Calculated properties

compound; symmetry; case; functional; substitution energy [eV]
chalcopyrite CdGeAs₂; I4̄2d, No. 122; antimony replacing arsenic, 1 of 16 replaced; PET-OMat-S+D3(BJ) (machine-learned potential); 0.36
Al₅Ga; P6̄m2, No. 187; copper replacing gallium, 1 of 4 replaced; PET-MAD-S 1.6 (machine-learned potential); -0.19